Computed values

Na2HgSiS4 (I-42m) (-1.5% uniaxial strain along [110]) was studied in HISS, where its calculated direct gap E_g,dir equals 3.439 eV, its total energy per atom referenced to zero strain equals 1.201 meV per atom and its uniaxial stress (+ tensile, − compressive) equals -1.081 GPa.